{"formula": "wurtzite AlN alloyed with Y at 8.33% of the cation sites", "case": "uniform switching path through layered-hexagonal, (0001) film, ε_biax = +1%, one quasirandom Al44Y4N48 cell", "xc": "r2SCAN+rVV10", "remark": "this method missed its lab check; real films switch at far lower fields", "homogeneous-switching coercive field from the path's steepest slope, forward [MV/cm]": 31.3, "backward intrinsic coercive field (maximum-slope estimate from the switching path) [MV/cm]": 31.2}